{"formula": "the gas-phase silylation Nb(CH3)3Cl2 + Si2H6 → Nb(SiH3)(CH3)2Cl2 + SiH3CH3", "xc": "ωB97X-D3(BJ)", "Nb-Si distance (new bond in the first product) [Å]": 2.55, "Nb-Si Mayer bond order (new bond in the first product)": 0.98, "Hirshfeld charge on the Nb in the first product [e]": 0.66, "Si-C distance (new bond in the second product) [Å]": 1.87, "Si-C Mayer bond order (new bond in the second product)": 1.10, "Hirshfeld charge on the Si in the second product [e]": 0.31}